Calculated properties

mBEEF gives V₃W₃Mo₂ (Immm) (remark: doubtful: it includes the strain energy of another functional's geometry) a formation enthalpy of -0.13 eV/atom.
PBEsol gives Sc₂Zr₃C₄ (C2/m) a formation enthalpy of -0.77 eV/atom.
optB86b-vdW predicts that AgBrCl (Cm) (remark: doubtful: it includes the strain energy of another functional's geometry) has a formation enthalpy of -0.50 eV/atom.
PBEsol gives InGa3P3As (R3m) a formation enthalpy of -0.30 eV/atom.
PBEsol gives BaCaZnAs₂ (Cmc2₁) a formation enthalpy of -1.01 eV/atom.
r²SCAN predicts that SrCuRhSb₂ (P4/nmm) has a formation enthalpy of -0.67 eV/atom.
MACE-MPA-0 (machine-learned potential) gives CaAu4Al8 (I4/mmm) a formation enthalpy of -0.31 eV/atom.
vdW-DF2 predicts that Na₂LaYTe₂S₂ (P2/m) has a formation enthalpy of -1.71 eV/atom.
r2SCAN+rVV10 gives Sc₂HfIn₃ (P4/mmm) a formation enthalpy of -0.46 eV/atom.
r2SCAN+SOC predicts that PbNbF₆ (Fm3̄m) has a formation enthalpy of -2.87 eV/atom.
WC gives Ni₉Hf₄Ti₅ (P31m) (remark: doubtful: it includes the strain energy of another functional's geometry) a formation enthalpy of -0.40 eV/atom.
SevenNet-l3i5 (machine-learned potential) gives rubidium hexafluorobismuthate (R3̄) a formation enthalpy of -2.26 eV/atom.